First-principles data

AuAl$_{7}$ in Fm$\bar{3}$m by LAK (remark: doubtful) => N(E) within ~0.4 eV of E$_{F}$ 0.319 states/eV per atom
TiW in R3 by MVS => N(E) within ~0.4 eV of E$_{F}$ 0.810 states/eV per atom